| formula | symmetry | system | method | remark | result |
|---|---|---|---|---|---|
| hexagonal GaPt$_{2}$Hf | P6$_{3}$/mmc | fixed TiPt$_{2}$Ga cell | r²SCAN+SOC | - | DOS within ~0.2 eV of E$_{F}$ 0.368 states/eV per atom |
| trigonal SnInSb | P3m1 | - | hybrid DFT (HSE06) | - | DOS within ~0.2 eV of E$_{F}$ 0.310 states/eV per atom; avg. Fermi velocity v$_{F}$ 10.24 10⁵ m/s |
| tetragonal CuIrTi$_{4}$ | P4/mmm | - | hybrid DFT (HSE06) | - | DOS within ~0.2 eV of E$_{F}$ 0.385 states/eV per atom; arithmetic mean of the Voigt and Reuss shear moduli 81.79 GPa; Young's modulus E in the Hill approximation 209.6 GPa; elastic tensor component C$_{11}$ 295.1 GPa; elastic tensor component C$_{12}$ 94.73 GPa; elastic tensor component C$_{13}$ 121.9 GPa |
| triclinic Zr$_{2}$Hf$_{4}$Mg$_{3}$ | P-1 | - | hybrid DFT (HSE06) | - | DOS within ~0.2 eV of E$_{F}$ 0.395 states/eV per atom |
| HfPtCuSi2 | I-4m2 | - | hybrid DFT (HSE06) | - | DOS within ~0.2 eV of E$_{F}$ 0.178 states/eV per atom |
| hexagonal In$_{2}$ZnAu | P6$_{3}$/mmc | - | HSEsol | doubtful: it relaxed to a cell whose proportions differ from the given one's by over 8% | DOS within ~0.2 eV of E$_{F}$ 0.300 states/eV per atom |
| tetragonal Au$_{2}$NiSc$_{3}$ | P4/mmm | - | DFT (r2SCAN) | - | DOS within ~0.2 eV of E$_{F}$ 0.656 states/eV per atom; ħω_p (directional average) 5.602 eV; in-plane Drude plasma frequency 6.003 eV; c-axis Drude plasma frequency 4.699 eV; direction-averaged ρλ 9.663 10⁻¹⁶ Ω m²; basal-plane ρλ 8.711 10⁻¹⁶ Ω m² |
| rhombohedral Sn$_{2}$AuSb | R3m | - | DFT (r2SCAN) | - | DOS within ~0.2 eV of E$_{F}$ 0.477 states/eV per atom; avg. Fermi velocity v$_{F}$ 8.787 10⁵ m/s; ħω_p (directional average) 6.956 eV; in-plane Drude plasma frequency 5.849 eV; c-axis Drude plasma frequency 8.761 eV; direction-averaged ρλ 10.98 10⁻¹⁶ Ω m² |